First-principles data

defect chalcopyrite CdGa2S4 (space group I-4), neutral Cd vacancy, 35-atom cell
functional: PBE+D3
calculated maximum bandgap in the neighbourhood of the Fermi energy: 2.035 eV
calculated gap between the highest occupied and lowest unoccupied levels: 0.000 eV
measured: undoped CdGa2S4 (I-4): band gap 3.58 eV (reflection spectra)

orthorhombic Ba₂TiSnO₆ (space group Pmm2), Fe dopant on a Ti site, 1 out of 4
functional: r²SCAN+rVV10
calculated maximum bandgap in the neighbourhood of the Fermi energy: 0.918 eV
calculated gap between the highest occupied and lowest unoccupied levels: 0.918 eV

monoclinic ordered Mg₀.₅Zn₀.₅O (space group Pm)
functional: r²SCAN
calculated maximum bandgap in the neighbourhood of the Fermi energy: 2.279 eV
calculated gap between the highest occupied and lowest unoccupied levels: 2.279 eV
measured: Mg0.5Zn0.5O (alloy): band gap 4.5 eV (film, metastable solid solution)

monoclinic SnGeSiN₄ (space group Pm), neutral Si-on-Ge antisite (site 2 of 2), 28-atom simulation cell
functional: r²SCAN+D3(BJ)
calculated maximum bandgap in the neighbourhood of the Fermi energy: 2.232 eV
calculated gap between the highest occupied and lowest unoccupied levels: 2.232 eV